Crystal; Space group; Case; Theory; Remark; Result
Au; Fm3̄m; S_Au at the unstable stacking fault along the 1/6[112̄] slip path on (111); PBEsol on r2SCAN geometries; "not checked against measurements; a lower structure may be missing"; segregation energy at the site closest to the fault plane (negative = bound) -0.124 eV
Rh; Fm3̄m; Rh-site Pt at the (111) ISF; RPBE on r2SCAN geometries; not checked against measurements; "segregation energy at the site closest to the fault plane (negative = bound) 0.029 eV; segregation energy at the lowest-energy site near the fault (negative = bound) 0.005 eV"
WSi2; I4/mmm; Hf on W's site at the stacking fault on (110), with a shift of 1/4[1-11]; RPBE on r2SCAN geometries; not checked against measurements; segregation energy at the site closest to the fault plane (negative = bound) -0.226 eV
Zr; P63/mmc; La on Zr's site at the I2 stacking fault on (0001); PBEsol on r2SCAN geometries; not checked against measurements; segregation energy at the site closest to the fault plane (negative = bound) -0.208 eV
AlIr; Pm3̄m; Zr substituting for Al at the (110) antiphase boundary, 1/2[11̄1] shift, after a sideways translation away from the ideal geometry; r2SCAN; not checked against measurements; segregation energy at the site closest to the fault plane (negative = bound) -0.738 eV
O in place of one Ni atom 1.4 Å below the Al-terminated NiAl(100) surface; -; O relaxes off the site; r2SCAN+rVV10 on rescaled rev-vdW-DF2 geometries; the same calculation in rev-vdW-DF2 missed its lab check on pure metals; segregation energy E_seg with respect to the same type of site at a depth of 4.3 Å (negative if this site is favoured) -2.37 eV
Al3Sc; Pm-3m; Ta on Al's site at the antiphase boundary on (111), with a shift of 1/2[1-10]; PBEsol on rescaled r2SCAN geometries (VASP); not checked against measurements; "segregation energy at the site closest to the fault plane (negative = bound) -0.174 eV; segregation energy at the lowest-energy site near the fault (negative = bound) -1.291 eV"
GaSb; F4̄3m; Mn solute atom at an Ga lattice site, coherent TB on (111),, rotation-type twin, total supercell charge -1; PBEsol on r2SCAN geometries; not checked against measurements; dopant segregation energy at the site closest to the fault plane, taken from the side of the polar fault with the lower dopant energy, negative values meaning segregation is favored -0.007 eV
W; Im-3m; Sn on W's site at the top of the slip by 1/2[11-1] on (112); r2SCAN; not checked against measurements; segregation energy at the site closest to the fault plane (negative = bound) -1.126 eV
Cu; Fm3̄m; silicon at a substitutional copper site at the extrinsic stacking fault on the (111) plane; r2SCAN; not checked against measurements; segregation energy at the site closest to the fault plane (negative = bound) -0.091 eV
B in place of one Co atom 0.1 Å below the Co/Si-terminated CoSi(100) surface; -; -; BEEF-vdW on rescaled rev-vdW-DF2 geometries; the same calculation in rev-vdW-DF2 missed its lab check on pure metals; segregation energy E_seg with respect to the same type of site at a depth of 4.3 Å (negative if this site is favoured) -2.02 eV
Ag; Fm-3m; Si on Ag's site at the top of the slip by 1/6[11-2] on (111); PBEsol on r2SCAN geometries; not checked against measurements; segregation energy at the site closest to the fault plane (negative = bound) -0.058 eV